Relaxed structures from a DFT study of interstitial Re inside the layer in free-standing monolayer 2H-WSe2

They can include metastable forms and reference structures, such as a clean host or a free molecule. Learned potentials proposed many of the starting structures, and made any amorphous part.

A slab (ReSe72W36, charge +1, net moment 2 μB), relaxed in r2SCAN+rVV10:
109
Lattice="19.7951 0 0 -9.8975 17.143 0 0 0 19" pbc="T T F"
Se -1.66 4.986 7.746
Se -4.77 16.105 7.739
Se 4.754 16.087 7.729
Se 6.603 1.907 7.834
Se 9.903 1.913 7.828
Se 13.208 1.9 7.838
Se 0.003 2.178 7.772
Se 4.954 4.766 7.834
Se 8.254 4.764 7.837
Se 11.554 4.761 7.837
Se 14.857 4.755 7.837
Se 1.672 4.971 7.757
Se 6.612 7.619 7.829
Se 9.902 7.616 7.832
Se 13.191 7.617 7.83
Se -3.326 7.682 7.831
Se 0.003 7.724 7.824
Se 3.329 7.677 7.832
Se -4.951 10.482 7.825
Se -1.647 10.497 7.821
Se 1.643 10.494 7.821
Se 4.948 10.475 7.825
Se 8.25 10.47 7.833
Se 11.547 10.472 7.833
Se -6.54 13.305 7.824
Se -3.254 13.297 7.822
Se -0.004 13.327 7.821
Se 3.243 13.287 7.822
Se 6.529 13.292 7.827
Se -8.112 16.121 7.825
Se 8.095 16.092 7.81
Se -1.612 16.184 7.829
Se 1.606 16.179 7.829
Se 16.58 1.838 7.92
Se 3.255 1.858 7.921
Se 9.894 13.34 7.851
W 9.897 0.008 9.499
Re 1.228 0.707 9.503
W 18.505 0.719 9.502
W 14.855 2.848 9.5
W 4.966 2.865 9.499
W 8.256 2.855 9.5
W 11.553 2.852 9.499
W 1.632 3.232 9.5
W -1.62 3.265 9.5
W 6.601 5.72 9.5
W 9.904 5.716 9.5
W 13.207 5.715 9.499
W -3.308 5.786 9.499
W 0.005 5.846 9.5
W 3.321 5.78 9.5
W -1.659 8.623 9.499
W 1.662 8.621 9.499
W 4.974 8.592 9.5
W 8.253 8.567 9.5
W 11.548 8.568 9.499
W 14.824 8.597 9.499
W -6.588 11.421 9.499
W -3.289 11.416 9.499
W -0.002 11.438 9.499
W 3.284 11.409 9.5
W 6.584 11.41 9.5
W 9.897 11.422 9.5
W -8.182 14.213 9.5
W 4.851 14.249 9.5
W 8.17 14.202 9.5
W -4.864 14.263 9.499
W -1.631 14.272 9.499
W 1.623 14.268 9.499
W -6.292 16.889 9.499
W 6.265 16.856 9.5
W -3.254 17.125 9.499
W 3.25 17.113 9.5
Se 16.579 1.839 11.081
Se 3.253 1.857 11.078
Se 9.894 13.34 11.15
Se 6.602 1.906 11.165
Se 9.903 1.912 11.171
Se 13.208 1.9 11.161
Se 0.001 2.18 11.231
Se 4.954 4.765 11.166
Se 8.255 4.764 11.162
Se 11.554 4.761 11.162
Se 14.857 4.756 11.161
Se 1.672 4.972 11.242
Se 6.612 7.619 11.17
Se 9.902 7.616 11.167
Se 13.191 7.617 11.169
Se -3.326 7.683 11.167
Se 0.003 7.724 11.175
Se 3.329 7.678 11.167
Se -4.951 10.482 11.172
Se -1.647 10.497 11.176
Se 1.643 10.495 11.177
Se 4.947 10.475 11.174
Se 8.25 10.469 11.166
Se 11.547 10.472 11.165
Se -6.539 13.305 11.174
Se -3.254 13.296 11.175
Se -0.005 13.327 11.177
Se 3.243 13.287 11.177
Se 6.529 13.291 11.174
Se -8.109 16.118 11.179
Se 8.094 16.092 11.192
Se -1.612 16.184 11.168
Se 1.605 16.179 11.17
Se -1.66 4.988 11.253
Se -4.77 16.104 11.259
Se 4.753 16.087 11.271

A slab (ReSe72W36, charge +1), relaxed in r2SCAN+rVV10:
109
Lattice="19.7951 0 0 -9.8975 17.143 0 0 0 19" pbc="T T F"
Se 7.971 16.018 7.562
Se 1.65 4.981 7.82
Se 8.243 10.406 7.821
Se 11.567 10.418 7.845
Se 4.922 10.45 7.825
Se 6.509 13.223 7.772
Se 9.887 13.238 7.799
Se 3.256 13.32 7.835
Se -4.813 16.121 7.84
Se 4.874 16.176 7.845
Se 6.578 1.889 7.948
Se 9.9 1.897 7.905
Se 13.209 1.903 7.886
Se 16.55 1.923 7.915
Se 4.938 4.742 7.928
Se 8.247 4.73 7.902
Se 11.559 4.735 7.889
Se 14.865 4.739 7.908
Se -1.63 4.809 7.938
Se -3.303 7.62 7.885
Se 6.6 7.581 7.859
Se 9.909 7.569 7.861
Se 13.208 7.579 7.874
Se -0.023 7.69 7.887
Se 3.31 7.671 7.874
Se -4.94 10.447 7.868
Se -1.655 10.488 7.87
Se 1.631 10.493 7.856
Se -6.567 13.281 7.87
Se -3.28 13.305 7.892
Se -0.013 13.337 7.874
Se -8.131 16.102 7.901
Se -1.625 16.189 7.915
Se 1.632 16.187 7.872
Se -0.04 1.927 8.01
Se 3.214 1.902 8.094
Re 9.559 16.559 9.274
W 8.143 14.161 9.426
W 8.252 8.532 9.514
W 11.551 8.533 9.528
W 1.649 8.623 9.544
W 4.971 8.591 9.522
W 14.839 8.557 9.546
W -3.298 11.404 9.547
W -0.004 11.439 9.54
W 3.293 11.427 9.51
W 6.578 11.374 9.481
W 9.889 11.361 9.485
W 13.201 11.382 9.529
W 4.927 14.236 9.483
W 11.534 14.189 9.497
W 1.644 14.279 9.533
W 3.275 17.134 9.537
W 6.603 17.054 9.465
W 8.257 2.836 9.582
W 11.563 2.842 9.563
W 14.866 2.819 9.564
W -1.66 2.945 9.643
W 4.974 2.877 9.635
W -3.299 5.742 9.573
W 6.601 5.712 9.56
W 9.908 5.689 9.55
W 13.203 5.691 9.557
W 0.018 5.834 9.593
W 3.312 5.811 9.576
W -1.671 8.613 9.554
W -4.913 14.249 9.571
W -1.638 14.27 9.564
W -6.269 16.918 9.646
W -3.266 17.105 9.608
W 0.025 17.134 9.57
W 1.613 3.401 9.686
W 1.411 0.928 9.791
Se 9.829 13.259 11.13
Se 4.943 16.146 11.15
Se 16.534 1.831 11.209
Se 9.922 1.895 11.24
Se 13.212 1.877 11.227
Se 11.556 4.747 11.226
Se 14.852 4.738 11.225
Se 8.26 4.759 11.226
Se -3.315 7.647 11.229
Se 6.612 7.628 11.203
Se 9.899 7.601 11.199
Se 13.191 7.6 11.212
Se -0.016 7.738 11.238
Se 3.336 7.726 11.216
Se 8.239 10.441 11.16
Se 11.531 10.44 11.18
Se -4.958 10.454 11.212
Se -1.649 10.499 11.223
Se 1.658 10.515 11.205
Se 4.951 10.484 11.18
Se -6.621 13.277 11.192
Se -3.276 13.279 11.228
Se 0.015 13.326 11.218
Se 3.302 13.322 11.18
Se 6.557 13.258 11.15
Se 8.157 16.044 11.156
Se -1.59 16.166 11.248
Se 1.668 16.166 11.223
Se 3.306 1.929 11.308
Se 6.627 1.895 11.271
Se 4.964 4.807 11.254
Se -1.661 4.871 11.266
Se -8.28 16.061 11.256
Se 0.071 2.266 11.438
Se 1.699 5.102 11.406
Se -4.785 16.058 11.386

A slab (ReSe72W36, charge +2, net moment 1 μB), relaxed in HSE06:
109
Lattice="19.7233 0 0 -9.8616 17.0809 0 0 0 19" pbc="T T F"
Se -1.648 4.984 7.742
Se 1.659 5.013 7.737
Se -4.742 16.022 7.734
Se 4.741 16.023 7.734
Se 6.564 1.891 7.841
Se 9.864 1.901 7.833
Se 13.165 1.888 7.842
Se 0.023 2.156 7.804
Se 4.927 4.738 7.844
Se 8.22 4.738 7.84
Se 11.511 4.736 7.839
Se 14.805 4.731 7.842
Se 6.586 7.583 7.832
Se 9.864 7.576 7.834
Se 13.142 7.579 7.831
Se -3.317 7.655 7.833
Se -0.003 7.722 7.823
Se 3.321 7.666 7.834
Se -4.936 10.437 7.828
Se 4.932 10.439 7.827
Se 8.217 10.416 7.835
Se 11.507 10.417 7.836
Se -1.642 10.464 7.822
Se 1.638 10.465 7.823
Se -6.517 13.246 7.819
Se -3.239 13.238 7.825
Se 3.234 13.24 7.824
Se 6.509 13.237 7.823
Se -0.003 13.28 7.824
Se 8.082 16.032 7.834
Se -1.604 16.12 7.832
Se 1.603 16.118 7.831
Se 3.178 1.84 7.917
Se 16.548 1.825 7.923
Se 9.854 13.263 7.851
Se -8.112 16.059 7.883
W 9.862 0.002 9.5
Re 1.362 0.823 9.5
W 18.424 0.754 9.5
W 4.923 2.837 9.5
W 8.216 2.836 9.5
W 11.512 2.835 9.5
W 14.81 2.83 9.499
W -1.601 3.282 9.5
W 1.612 3.33 9.5
W 6.571 5.69 9.5
W 9.866 5.684 9.5
W 13.16 5.686 9.499
W -3.292 5.764 9.499
W 3.301 5.774 9.5
W 0.005 5.854 9.5
W 8.222 8.522 9.5
W 11.506 8.522 9.5
W -1.658 8.6 9.499
W 1.654 8.602 9.5
W 4.961 8.565 9.5
W 14.767 8.559 9.499
W -6.565 11.372 9.5
W -3.279 11.369 9.5
W -0.003 11.399 9.5
W 3.275 11.37 9.5
W 6.563 11.366 9.5
W 9.86 11.357 9.5
W -8.154 14.122 9.5
W 8.14 14.129 9.5
W -4.848 14.193 9.5
W -1.625 14.216 9.5
W 1.619 14.216 9.5
W 4.842 14.19 9.5
W -6.237 16.8 9.5
W 6.247 16.794 9.5
W 3.241 17.049 9.5
W -3.246 17.052 9.5
Se 3.179 1.84 11.084
Se 16.547 1.825 11.076
Se 9.854 13.263 11.149
Se -8.112 16.059 11.117
Se 6.565 1.891 11.159
Se 9.864 1.901 11.167
Se 13.165 1.889 11.158
Se 0.023 2.156 11.196
Se 4.927 4.738 11.157
Se 8.22 4.738 11.16
Se 11.512 4.736 11.16
Se 14.805 4.731 11.156
Se 6.586 7.583 11.169
Se 9.865 7.576 11.166
Se 13.142 7.579 11.168
Se -3.317 7.655 11.165
Se -0.003 7.722 11.176
Se 3.321 7.667 11.166
Se -4.935 10.437 11.171
Se 4.932 10.439 11.173
Se 8.217 10.416 11.164
Se 11.507 10.417 11.163
Se -1.643 10.464 11.177
Se 1.638 10.465 11.177
Se -6.517 13.246 11.181
Se -3.239 13.238 11.174
Se 3.234 13.24 11.175
Se 6.509 13.237 11.177
Se -0.003 13.28 11.176
Se 8.082 16.032 11.166
Se -1.604 16.119 11.168
Se 1.603 16.118 11.169
Se -1.648 4.984 11.257
Se 1.658 5.013 11.263
Se -4.741 16.022 11.266
Se 4.741 16.023 11.265

A slab (ReSe72W36, charge +2, net moment 1 μB), relaxed in HSE06:
109
Lattice="19.7233 0 0 -9.8616 17.0809 0 0 0 19" pbc="T T F"
Se 0.009 2.154 7.709
Se -6.347 13.162 7.709
Se 6.349 13.153 7.684
Se 3.294 1.918 7.841
Se 6.582 1.9 7.84
Se 9.86 1.901 7.832
Se 13.138 1.903 7.84
Se 16.426 1.931 7.843
Se 4.941 4.749 7.832
Se 8.222 4.738 7.832
Se 11.5 4.739 7.833
Se -1.667 4.818 7.83
Se 1.667 4.815 7.833
Se 14.78 4.754 7.831
Se -3.279 7.595 7.825
Se 0.001 7.608 7.829
Se 3.278 7.593 7.824
Se 6.57 7.571 7.833
Se 9.862 7.576 7.84
Se 13.153 7.573 7.831
Se -4.878 10.379 7.83
Se -1.627 10.428 7.829
Se 1.631 10.429 7.83
Se 4.882 10.377 7.832
Se 8.196 10.406 7.835
Se 11.531 10.41 7.843
Se -3.213 13.267 7.833
Se -0.002 13.274 7.824
Se 3.211 13.271 7.833
Se -4.908 16.125 7.84
Se -1.633 16.135 7.832
Se 1.626 16.136 7.833
Se 4.894 16.126 7.835
Se 9.944 13.248 7.877
Se -8.222 16.128 7.873
Se 8.229 16.219 7.877
W 3.333 0.024 9.5
W 9.858 0.009 9.5
W 16.363 0.03 9.5
W -0.02 0.524 9.5
W 8.223 2.848 9.5
W 11.496 2.848 9.5
W -1.639 2.935 9.5
W 1.647 2.926 9.5
W 4.934 2.859 9.5
W 14.783 2.867 9.5
W -0.002 5.73 9.5
W 3.307 5.722 9.5
W 6.582 5.683 9.5
W 9.86 5.682 9.5
W 13.141 5.687 9.5
W 16.415 5.722 9.5
W -1.639 8.541 9.5
W 1.641 8.54 9.5
W 4.912 8.502 9.5
W 8.206 8.522 9.5
W 11.52 8.519 9.5
W 14.809 8.505 9.5
W -6.494 11.344 9.5
W 6.51 11.332 9.5
W 9.853 11.306 9.5
W -3.255 11.365 9.5
W 0 11.383 9.5
W 3.259 11.369 9.5
W 7.706 13.935 9.5
W -7.773 13.952 9.5
W -4.859 14.195 9.5
W -1.608 14.234 9.5
W 1.603 14.234 9.5
W 4.853 14.203 9.5
Re 9.814 15.153 9.5
W -3.274 17.075 9.5
W 3.268 17.077 9.5
Se 9.944 13.248 11.123
Se -8.222 16.128 11.127
Se 8.229 16.219 11.123
Se 3.294 1.918 11.159
Se 6.582 1.9 11.16
Se 9.86 1.901 11.168
Se 13.138 1.903 11.16
Se 16.426 1.931 11.157
Se 4.941 4.749 11.168
Se 8.222 4.738 11.168
Se 11.5 4.739 11.167
Se -1.667 4.818 11.169
Se 1.667 4.815 11.167
Se 14.78 4.754 11.169
Se -3.279 7.595 11.174
Se 0.001 7.608 11.171
Se 3.278 7.593 11.176
Se 6.57 7.571 11.167
Se 9.863 7.576 11.16
Se 13.153 7.573 11.169
Se -4.878 10.378 11.169
Se -1.627 10.428 11.171
Se 1.631 10.429 11.169
Se 4.882 10.377 11.167
Se 8.196 10.406 11.165
Se 11.531 10.41 11.157
Se -3.213 13.267 11.167
Se -0.002 13.274 11.176
Se 3.211 13.271 11.167
Se -4.908 16.125 11.159
Se -1.633 16.135 11.168
Se 1.626 16.136 11.167
Se 4.894 16.126 11.164
Se 0.008 2.154 11.291
Se -6.347 13.162 11.291
Se 6.349 13.153 11.316

A slab (ReSe72W36, charge +1), relaxed in HSE06:
109
Lattice="19.7233 0 0 -9.8616 17.0809 0 0 0 19" pbc="T T F"
Se -1.649 4.991 7.746
Se 1.661 5.026 7.739
Se -4.757 16.022 7.736
Se 4.754 16.022 7.738
Se 6.559 1.889 7.843
Se 9.864 1.898 7.835
Se 13.17 1.886 7.843
Se 0.027 2.192 7.81
Se 4.925 4.74 7.844
Se 8.219 4.735 7.842
Se 11.514 4.732 7.841
Se 14.809 4.732 7.844
Se 6.584 7.582 7.834
Se 9.865 7.571 7.833
Se 13.145 7.578 7.835
Se -3.318 7.662 7.834
Se -0.003 7.728 7.824
Se 3.322 7.676 7.834
Se -4.938 10.442 7.826
Se 4.934 10.446 7.824
Se 8.213 10.407 7.84
Se 11.511 10.408 7.841
Se -1.644 10.469 7.825
Se 1.639 10.47 7.825
Se -3.248 13.24 7.826
Se 3.241 13.241 7.825
Se 9.854 13.215 7.818
Se -6.547 13.258 7.837
Se -0.003 13.283 7.825
Se 6.539 13.251 7.842
Se 8.128 16.041 7.843
Se -1.611 16.118 7.836
Se 1.607 16.117 7.834
Se 3.178 1.842 7.916
Se 16.547 1.822 7.923
Se -8.163 16.065 7.898
W 9.861 0 9.5
Re 1.354 0.836 9.5
W 18.439 0.76 9.5
W 4.919 2.838 9.5
W 8.214 2.833 9.5
W 11.514 2.831 9.5
W 14.816 2.83 9.5
W -1.613 3.283 9.5
W 1.626 3.34 9.5
W 6.569 5.688 9.5
W 9.866 5.681 9.5
W 13.163 5.682 9.5
W -3.294 5.772 9.5
W 3.304 5.786 9.5
W 0.005 5.863 9.5
W 8.224 8.513 9.5
W 11.505 8.512 9.5
W -1.659 8.605 9.5
W 1.654 8.607 9.5
W 4.96 8.573 9.5
W 14.768 8.566 9.5
W 9.86 11.349 9.5
W -6.56 11.369 9.5
W -3.284 11.37 9.5
W -0.003 11.403 9.5
W 3.279 11.372 9.5
W 6.557 11.364 9.5
W 8.228 14.119 9.5
W 11.481 14.109 9.5
W -4.852 14.198 9.5
W -1.63 14.213 9.5
W 1.623 14.214 9.5
W 4.845 14.195 9.5
W -6.262 16.793 9.5
W 6.271 16.787 9.5
W 3.249 17.047 9.5
W -3.256 17.051 9.5
Se 3.178 1.842 11.085
Se 16.547 1.822 11.077
Se -8.163 16.064 11.102
Se 6.559 1.889 11.157
Se 9.864 1.898 11.165
Se 13.17 1.886 11.157
Se 0.027 2.192 11.191
Se 4.925 4.74 11.156
Se 8.219 4.735 11.158
Se 11.514 4.732 11.159
Se 14.809 4.732 11.156
Se 6.584 7.582 11.166
Se 9.865 7.571 11.167
Se 13.145 7.578 11.166
Se -3.318 7.662 11.166
Se -0.003 7.728 11.176
Se 3.323 7.676 11.166
Se -4.938 10.442 11.174
Se 4.934 10.446 11.176
Se 8.212 10.407 11.161
Se 11.511 10.408 11.16
Se -1.644 10.469 11.175
Se 1.639 10.47 11.175
Se -3.249 13.24 11.174
Se 3.241 13.241 11.175
Se 9.854 13.215 11.183
Se -6.547 13.258 11.163
Se -0.003 13.283 11.176
Se 6.539 13.251 11.158
Se 8.128 16.04 11.158
Se -1.611 16.118 11.164
Se 1.607 16.117 11.166
Se -1.649 4.991 11.255
Se 1.662 5.026 11.261
Se -4.757 16.022 11.264
Se 4.754 16.022 11.262

A slab (ReSe72W36, charge +1, net moment 2 μB), relaxed in HSE06:
109
Lattice="19.7233 0 0 -9.8616 17.0809 0 0 0 19" pbc="T T F"
Se -1.655 4.977 7.75
Se -4.745 16.037 7.744
Se 4.728 16.018 7.735
Se 6.579 1.895 7.837
Se 9.867 1.901 7.832
Se 13.159 1.888 7.842
Se 0.002 2.172 7.786
Se 4.936 4.744 7.837
Se 8.224 4.742 7.84
Se 11.511 4.74 7.84
Se 14.802 4.735 7.842
Se 1.665 4.959 7.761
Se 3.317 7.649 7.834
Se 6.587 7.587 7.833
Se 9.865 7.584 7.835
Se 13.142 7.586 7.833
Se -3.315 7.656 7.833
Se 0.003 7.699 7.825
Se -4.933 10.44 7.828
Se 4.929 10.433 7.828
Se 8.218 10.426 7.837
Se 11.506 10.429 7.837
Se -1.641 10.457 7.824
Se 1.637 10.453 7.824
Se -3.239 13.242 7.824
Se 3.228 13.232 7.823
Se 6.503 13.238 7.829
Se -6.514 13.252 7.827
Se -0.004 13.274 7.823
Se 8.056 16.028 7.823
Se -8.072 16.058 7.836
Se -1.604 16.119 7.831
Se 1.597 16.114 7.831
Se 3.237 1.843 7.929
Se 16.526 1.825 7.925
Se 9.858 13.283 7.854
W 9.861 0.002 9.499
Re 1.233 0.712 9.505
W 18.423 0.728 9.502
W 8.225 2.84 9.499
W 11.511 2.837 9.499
W 14.8 2.833 9.5
W 4.949 2.85 9.499
W 1.629 3.226 9.499
W -1.618 3.262 9.5
W 6.577 5.695 9.499
W 9.868 5.691 9.499
W 13.158 5.69 9.499
W -3.299 5.768 9.499
W 0.005 5.832 9.499
W 3.31 5.76 9.499
W 8.223 8.53 9.499
W 11.506 8.531 9.499
W -1.653 8.59 9.499
W 1.655 8.589 9.499
W 4.956 8.558 9.499
W 14.77 8.564 9.499
W -6.562 11.374 9.499
W -3.276 11.371 9.498
W -0.002 11.393 9.499
W 3.271 11.363 9.499
W 6.557 11.364 9.5
W 9.861 11.373 9.5
W 8.139 14.14 9.501
W -8.15 14.152 9.5
W -4.841 14.201 9.498
W -1.624 14.215 9.498
W 1.616 14.211 9.499
W 4.828 14.187 9.5
W -6.262 16.825 9.498
W 6.235 16.79 9.501
W 3.231 17.046 9.5
W -3.236 17.059 9.498
Se 3.235 1.842 11.07
Se 16.525 1.825 11.076
Se 9.859 13.283 11.146
Se 6.579 1.895 11.161
Se 9.867 1.901 11.166
Se 13.158 1.888 11.157
Se -0.001 2.175 11.217
Se 4.936 4.744 11.161
Se 8.224 4.742 11.159
Se 11.511 4.74 11.158
Se 14.802 4.735 11.156
Se -1.655 4.978 11.249
Se 1.665 4.959 11.238
Se 3.317 7.649 11.164
Se 6.587 7.587 11.166
Se 9.866 7.584 11.164
Se 13.143 7.586 11.165
Se -3.315 7.656 11.165
Se 0.003 7.699 11.173
Se -4.932 10.44 11.169
Se 4.928 10.432 11.171
Se 8.218 10.426 11.162
Se 11.506 10.428 11.161
Se -1.641 10.457 11.173
Se 1.636 10.453 11.174
Se -3.239 13.242 11.173
Se 3.227 13.232 11.175
Se 6.502 13.237 11.171
Se -6.512 13.251 11.171
Se -0.005 13.274 11.174
Se 8.055 16.027 11.179
Se -8.068 16.054 11.169
Se -1.605 16.119 11.166
Se 1.597 16.114 11.167
Se -4.745 16.036 11.252
Se 4.727 16.018 11.265

A slab (ReSe72W36, net moment 1 μB), relaxed in HSE06:
109
Lattice="19.7233 0 0 -9.8616 17.0809 0 0 0 19" pbc="T T F"
Se -4.76 16.039 7.748
Se 4.741 16.018 7.738
Se 6.577 1.894 7.839
Se 9.867 1.898 7.833
Se 13.162 1.886 7.843
Se 0.001 2.211 7.791
Se 4.936 4.747 7.838
Se 8.224 4.739 7.841
Se 11.513 4.737 7.842
Se 14.804 4.737 7.843
Se -1.657 4.985 7.753
Se 1.669 4.964 7.765
Se 6.585 7.587 7.835
Se 9.866 7.579 7.834
Se 13.145 7.585 7.836
Se -3.316 7.663 7.833
Se 0.003 7.702 7.827
Se 3.318 7.655 7.834
Se -4.935 10.446 7.826
Se 4.931 10.438 7.826
Se 8.214 10.417 7.84
Se 11.51 10.419 7.84
Se -1.642 10.461 7.826
Se 1.637 10.458 7.826
Se -3.248 13.245 7.826
Se 3.235 13.234 7.825
Se 6.53 13.249 7.843
Se 9.858 13.237 7.827
Se -6.542 13.263 7.843
Se -0.005 13.277 7.825
Se 8.099 16.034 7.832
Se -8.117 16.063 7.842
Se -1.61 16.118 7.834
Se 1.602 16.113 7.834
Se 3.246 1.844 7.926
Se 16.52 1.824 7.924
W 9.86 -0.001 9.499
Re 1.209 0.712 9.502
W 18.437 0.733 9.501
W 8.225 2.837 9.499
W 11.512 2.834 9.5
W 14.803 2.834 9.5
W 4.948 2.852 9.499
W 1.645 3.224 9.5
W -1.635 3.265 9.5
W 6.575 5.693 9.5
W 9.868 5.688 9.5
W 13.16 5.688 9.5
W -3.301 5.778 9.5
W 0.005 5.838 9.5
W 3.313 5.769 9.499
W 8.224 8.522 9.5
W 11.505 8.523 9.5
W -1.653 8.594 9.499
W 1.656 8.592 9.499
W 4.954 8.564 9.5
W 14.771 8.57 9.5
W -6.558 11.373 9.499
W -3.281 11.373 9.499
W -0.002 11.396 9.499
W 3.274 11.365 9.5
W 6.553 11.363 9.5
W 9.862 11.362 9.5
W 8.214 14.125 9.5
W 11.497 14.142 9.5
W -4.847 14.207 9.499
W -1.628 14.213 9.499
W 1.619 14.208 9.5
W 4.833 14.191 9.5
W -6.288 16.822 9.499
W 6.255 16.786 9.5
W 3.238 17.044 9.5
W -3.244 17.057 9.499
Se 3.245 1.843 11.073
Se 16.52 1.824 11.076
Se 6.577 1.893 11.16
Se 9.867 1.897 11.166
Se 13.162 1.886 11.156
Se 0 2.212 11.21
Se 4.935 4.746 11.161
Se 8.223 4.739 11.158
Se 11.513 4.737 11.157
Se 14.804 4.737 11.157
Se -1.657 4.986 11.247
Se 1.669 4.964 11.234
Se 6.585 7.587 11.164
Se 9.866 7.579 11.165
Se 13.145 7.585 11.163
Se -3.316 7.663 11.166
Se 0.003 7.702 11.172
Se 3.318 7.655 11.165
Se -4.935 10.446 11.173
Se 4.93 10.438 11.173
Se 8.214 10.417 11.159
Se 11.511 10.419 11.159
Se -1.642 10.461 11.173
Se 1.637 10.458 11.173
Se -3.248 13.245 11.173
Se 3.235 13.234 11.175
Se 6.53 13.249 11.157
Se 9.858 13.237 11.173
Se -6.541 13.262 11.156
Se -0.005 13.277 11.174
Se -4.76 16.039 11.249
Se 8.099 16.034 11.169
Se -8.115 16.062 11.159
Se -1.61 16.118 11.164
Se 1.601 16.113 11.165
Se 4.74 16.018 11.262

A slab (ReSe72W36, charge -1), relaxed in r2SCAN+rVV10:
109
Lattice="19.7951 0 0 -9.8975 17.143 0 0 0 19" pbc="T T F"
Se 16.331 2.504 7.427
Se 8.683 15.747 7.43
Se -0.019 1.893 7.677
Se -1.647 4.984 7.732
Se -8.055 16.081 7.732
Se 3.332 1.889 7.797
Se 1.653 4.798 7.797
Se 6.623 1.9 7.885
Se 9.898 1.909 7.927
Se 13.163 1.883 7.948
Se 4.964 4.77 7.869
Se 8.256 4.768 7.927
Se 14.762 4.906 7.904
Se 3.309 7.642 7.885
Se 6.608 7.622 7.927
Se -3.323 7.7 7.901
Se 0.008 7.693 7.871
Se -4.94 10.481 7.941
Se -1.644 10.507 7.918
Se 1.653 10.501 7.909
Se 4.953 10.474 7.928
Se 9.98 13.188 7.904
Se -6.54 13.272 7.901
Se -3.269 13.322 7.917
Se 0.017 13.342 7.93
Se 6.564 13.314 7.948
Se -4.88 16.159 7.871
Se -1.626 16.18 7.909
Se 11.529 4.771 7.952
Se 9.899 7.619 7.963
Se 13.175 7.654 7.958
Se 11.567 10.439 7.958
Se 8.248 10.455 7.953
Se 3.312 13.344 7.965
Se 1.666 16.196 7.965
Se 4.99 16.213 7.987
Re 17.462 0.558 8.215
W -1.724 3.057 9.287
W -9.761 16.977 9.287
W 1.629 2.845 9.398
W 4.937 2.847 9.51
W 14.825 2.946 9.503
W -0.004 5.748 9.48
W 3.285 5.708 9.51
W -3.287 5.776 9.522
W 8.315 14.221 9.505
W -8.188 14.265 9.522
W -6.572 17.122 9.48
W 9.877 0.006 9.593
W 8.238 2.857 9.58
W 11.529 2.86 9.607
W 6.587 5.707 9.573
W 9.885 5.713 9.617
W 13.164 5.759 9.618
W -4.95 8.594 9.612
W -1.646 8.598 9.566
W 1.655 8.585 9.556
W 4.944 8.563 9.581
W 8.241 8.56 9.617
W 11.545 8.57 9.64
W -6.579 11.415 9.612
W -3.287 11.435 9.599
W 0.006 11.436 9.59
W 3.294 11.407 9.593
W 6.592 11.411 9.608
W 9.921 11.378 9.619
W -4.923 14.275 9.566
W -1.64 14.286 9.59
W 1.641 14.28 9.618
W -3.284 17.141 9.555
W 4.936 14.297 9.661
W 3.303 17.124 9.661
W 6.339 16.995 9.943
Se -0.096 1.849 10.915
Se 3.23 1.904 11.117
Se 16.524 2.028 11.14
Se 1.614 4.701 11.118
Se -1.632 4.764 11.147
Se -8.237 16.204 11.147
Se 8.366 16.153 11.139
Se 6.558 1.906 11.213
Se 13.226 1.95 11.244
Se 4.905 4.736 11.192
Se 14.866 4.797 11.212
Se -3.277 7.625 11.239
Se 0.01 7.602 11.198
Se 3.281 7.582 11.214
Se -6.581 13.349 11.239
Se 6.652 13.335 11.246
Se 9.939 13.333 11.213
Se -4.959 16.207 11.198
Se -1.669 16.195 11.25
Se 9.875 1.906 11.262
Se 8.216 4.751 11.256
Se 11.534 4.759 11.282
Se 6.573 7.596 11.257
Se 9.882 7.609 11.294
Se 13.206 7.636 11.301
Se -4.927 10.488 11.281
Se -1.636 10.476 11.256
Se 1.644 10.457 11.25
Se 4.939 10.455 11.263
Se 8.24 10.466 11.283
Se 11.567 10.475 11.301
Se -3.292 13.344 11.256
Se -0.008 13.328 11.27
Se 3.278 13.283 11.274
Se 1.596 16.197 11.274
Se 4.689 16.04 11.573
